{"formula": "polar o-HfO2 co-doped on the cation sublattice with Al (6.25%) and Nb (6.25%)", "case": "(001) film at -2% biaxial strain, one quasi-random Hf28Al2Nb2O64 cell", "xc": "r²SCAN+rVV10", "mean bond distance of Al to its bonded neighbours [Å]": 1.916}